DFT results

crystal; space group; theory; bulk modulus [GPa]
Mo3VTlS8; R-3m; r2SCAN+rVV10; 43
CuScB4; Cmmm; DFT (PBE); 192